First-principles data

EAM (force field) gives PdCo3 (P-6m2) a volume per atom of 12.2 Å3/atom.
GGA-PBEsol predicts that Cd4Pb2Se3Te3 (Cm) (at 4.5 GPa) has a me* of 0.28 m_0.
SevenNet-0 (machine-learned potential) predicts that YScCO (R-3m) has a K0 of 138 GPa.
rev-vdW-DF2 predicts that ZnYPTe (R-3m) has an electronic density of states near the Fermi level (within about 0.2 eV) of 0.091 states/eV per atom.
r²SCAN+rVV10 predicts that SnGe2Br6 (C2/m) has an absorption edge at α = 10 μm⁻¹ of 3.246 eV, a reflectance R at λ = 589 nm of 20.96 %, an index of refraction at 589 nm of 2.689, an optical constant k at λ = 589 nm of 0.001, an index of refraction at 193 nm of 1.301 and an optical constant k at λ = 193 nm of 2.270.
r²SCAN predicts that Cr2Ti3N4 (C2/m) (at 4 GPa) has a calculated band gap Eg of 0.00 eV.
PET-OMat-S (machine-learned potential) gives Ga4ZnAu3Sr2 (P-4m2) a K0 of 58 GPa.
r²SCAN predicts that CdPb3Te4 (R-3m) has a calculated band gap Eg of 0.61 eV.